Simulation summary

Q: What does HISS give for Ni2Co2GeSi in P4mm, tetragonal?
A: The calculated band gap is 0.00 eV.

Q: What does DFT-r2SCAN give for HfSiO4 in P-4m2, tetragonal?
A: The calculated band gap is 3.17 eV.
Measurements on HfSiO4 (amorphous) find a band gap of 6.0 eV.

Q: What does MS1 give for TaCo in Pm-3m, cubic (remark: not the ground state)?
A: The calculated band gap is 0.00 eV.

Q: What does r2SCAN+rVV10 give for Sn3InNb2 in Fdd2, orthorhombic?
A: The calculated band gap is 0.00 eV.

Q: What does DFT-HSE06 give for NaCl-type BaO?
A: The calculated band gap is 3.33 eV.
In experiments on it, the band gap is 4.2 eV (single crystal).

Q: What does DFT-PBEsol give for ZnAg2SiO4 in C2/m, monoclinic?
A: The calculated band gap is 0.74 eV.

Task: estimate the DFT-HSE06 result for AgCd2AlSe4 in P1 (P1 order with 54% unlike pairs).
Answer: calculated band gap 0.81 eV

Task: estimate the TASK result for O in P42/mnm (at 3 GPa).
Answer: calculated band gap 2.15 eV

Q: What does DFT-HSE06 give for Fe3Si2 in R-3m (-2.25% biaxial strain in the (0001) plane)?
A: The calculated band gap is 0.00 eV.

Task: estimate the DFT-HSE06 result for Al2Mn3B2 in Cmmm, orthorhombic (spin-polarized, FM).
Answer: calculated band gap 0.00 eV

Q: What does DFT-HSE06 give for Cd7STe6 in R3m (+1% biaxial strain in the (0001) plane, other dimensions held)?
A: The calculated band gap is 1.20 eV.

Q: What does DFT (LDA) give for cubic perovskite TaKO3?
A: The calculated band gap is 2.04 eV.
As measured, it has a band gap of 3.6 eV (n-type).

Task: estimate the GW (G0W0@PBE) result for AlIn2As3 in Imm2, orthorhombic.
Answer: calculated band gap 0.95 eV

Q: What does GW (G0W0@PBEsol) give for B2 GaRu in Pm-3m, cubic ((001)-plane biaxial strain: +1.5%, cell clamped out of plane)?
A: The calculated band gap is 0.00 eV.

Q: What does DFT-HSE06 give for Sm6O6TeS2 in P-31m, trigonal?
A: The calculated band gap is 1.45 eV.

Q: What does DFT-r2SCAN give for ZrS in P4/nmm, tetragonal (+2% axial strain in the [100] direction)?
A: The calculated band gap is 0.00 eV.
In the lab, unstrained ZrS (NaCl type, Fm-3m) shows a band gap of 0 eV (a metal, no gap).

Q: What does GW (G0W0@r2SCAN) give for Ag2MgGeTe4 in C2, monoclinic?
A: The calculated band gap is 1.21 eV.

Task: estimate the DD-RSH-CAM result for SbNS2Cl6 in Immm, orthorhombic (external pressure of 8 GPa).
Answer: calculated band gap 2.63 eV

Task: estimate the evGW0@r2SCAN result for Cd3HgTe4 in Fmm2 (-0.75% uniaxial strain along [110]).
Answer: calculated band gap 1.08 eV
Experiment gives Cd0.75Hg0.25Te (alloy, F-43m) an optical gap of 1.03 eV (film, electrodeposited, annealed at 300 C, optical absorption).

Task: estimate the CAM-B3LYP result for K2Ca2SbBi in P4mm.
Answer: calculated band gap 4.17 eV

Q: What does DFT-r2SCAN give for Al4CO4 in Cmc2_1, orthorhombic (applied [010]–[100] shear of +2.25%)?
A: The calculated band gap is 4.34 eV.

Task: estimate the r2SCAN+rVV10 result for MnSr3O in Pm-3m, cubic.
Answer: calculated band gap 0.00 eV

Q: What does B3PW91 give for Mg2SrP2 in I4/mmm, tetragonal?
A: The calculated band gap is 1.71 eV.

Q: What does DFT-HSE06 give for Mo2TiHfN2 in Pm, monoclinic (applied [001]–[010] shear of +2.25%)?
A: The calculated band gap is 0.00 eV.

Q: What does GLLB-SC give for Ba2GeSe2S2 in P2_1/m, monoclinic?
A: The calculated band gap is 3.26 eV.

Q: What does DFT-HSE06 give for Ni2Ta3 in I4/mmm, tetragonal?
A: The calculated band gap is 0.00 eV.

Q: What does WC give for C20F14N4 in P-1, triclinic (external pressure of 3 GPa)?
A: The calculated band gap is 1.50 eV.

Task: estimate the TASK result for PbTiGeO5 in C2/c.
Answer: calculated band gap 2.74 eV

Q: What does GW (G0W0@PBE) give for RbReO4 in I41/a (+2% biaxial strain in the (100) plane)?
A: The calculated band gap is 7.25 eV.

Q: What does DFT-HSE06 give for In2B2NAs3 in Amm2, orthorhombic (external pressure of 9 GPa)?
A: The calculated band gap is 0.00 eV.

Task: estimate the PBEsol+D3(BJ) result for AgLi3I4 in Pmm2, orthorhombic.
Answer: calculated band gap 3.06 eV

Q: What does DFT-HSE06 give for GeH4 in P212121?
A: The calculated band gap is 7.06 eV.